Calculated properties

formula, system, functional, remark, result
amorphous Si3N4 with 4.3×10¹⁴ cm⁻² NH2 and 4.3×10¹⁴ cm⁻² NH, "reaction N-H* + Hf(NMe2)4 → N-Hf(NMe2)3* + HNMe2 (Hf(NMe2)4 = tetrakis(dimethylamido)hafnium) at a full inhibitor layer of HCOOH (bound by HCOOH + NH2* → CHO2* + NH3; 4.3 per nm²), less one molecule per cell,, 1.16 nm² supercell", optB88-vdW//r²SCAN+rVV10, not checked against measurements; an unconfirmed saddle; its edge-sharing tetrahedra may be unusually reactive; one patch of a glass that a learned potential made; the slab has a lower form, "TS energy relative to separated reactants -0.53 eV; reaction barrier from the adsorbed state 0.74 eV; increase in TS energy caused by the inhibitor, relative to the uninhibited surface, each at its best site 0.41 eV"
clean (0001) facet of Ru, "reaction Ru(EtCp)2 → C14H17Ru* + H* (by C-H scission; Ru(EtCp)2 = bis(ethylcyclopentadienyl)ruthenium) at a full inhibitor layer of benzotriazole (bound by benzotriazole → C6H5N3*; 1.9 per nm²), 1.57 nm² supercell", r²SCAN+rVV10, not checked against measurements, "TS energy relative to separated reactants -0.62 eV; reaction barrier from the adsorbed state 0.53 eV; increase in TS energy caused by the inhibitor, relative to the uninhibited surface, each at its best site 1.67 eV; reaction energy from the separated reactants to the adsorbed products -1.17 eV"